The ($\mathrm{As_{Ga}}$ + $\mathrm{H_{i}}$) complex in gallium arsenide (GaAs) (charge +1, atom: As with 4 As at 2.48 to 3.05 Å, part of the defect) was studied in PBEsol ΔSCF on r2SCAN geometries (remark: such values missed their lab check; one k-point can split like atoms by about 0.3 eV), where its E$_B$(As 3d) − E$_B$(As 3d, perfect crystal) equals 1.18 eV.